Computed values

the gas-phase protolysis MoBr4 + H2O2 → Mo(OOH)Br3 + HBr | ωB97X-D3(BJ) | interatomic distance R(Mo-O) of the newly created bond in the first product 1.88 Å | first-product Mayer bond order for the newly created Mo–O bond 1.24 | Hirshfeld stockholder charge on the first product's molybdenum atom 0.55 e | r(H–Br) for the bond formed in the second product 1.42 Å | Mayer bond order between the newly bonded H and Br atoms in the second product 0.99